Calculated properties

## ZnTe in Cmcm
r2SCAN with spin–orbit coupling results
remark: The undoped crystal's own electrons and holes change the coefficient by 10 μV/K or more up to 10²¹ per cm³ at 300 K, up to 10²¹ at 600 K and up to 10²¹ at 900 K, and the second set's often at heavier doping and lower temperature too. Those values hang on the overlap, and on giving electrons and holes the same relaxation time. r2SCAN can close a real gap
intrinsic σ/τ along c at 300 K: 350 ×10¹⁸ per Ω m s
intrinsic σ/τ along c at 600 K: 350 ×10¹⁸ per Ω m s
intrinsic σ/τ along c at 900 K: 350 ×10¹⁸ per Ω m s

## FeRuTe4 in P2/m, #10
r2SCAN with spin–orbit coupling results
remark: The undoped crystal's own electrons and holes change the coefficient by 10 μV/K or more up to 10¹⁹ per cm³ at 600 K and up to 10²⁰ at 900 K, and the second set's often at heavier doping and lower temperature too. Those values hang on the gap, and on giving electrons and holes the same relaxation time. r2SCAN usually makes a gap too narrow
relaxation-time-normalized electrical conductivity of the undoped crystal at 300 K: 0.0011 ×10¹⁸ per Ω m s
relaxation-time-normalized electrical conductivity of the undoped crystal at 600 K: 0.14 ×10¹⁸ per Ω m s
relaxation-time-normalized electrical conductivity of the undoped crystal at 900 K: 0.94 ×10¹⁸ per Ω m s